formula & space group & case & functional & lattice parameter a [angstrom] & lattice constant c [angstrom] & doped-site bond distance d_avg, averaged over the 11 nearest neighbours [angstrom] & volume change per atom [%] \\
\hline
CsRb3K2As2 & P3m1 & tin substitutional on arsenic (next to 1 Cs, 3 K and 7 Rb), 1 of 8 replaced & r²SCAN & 5.964 & 11.17 & 3.848 & 3.086 \\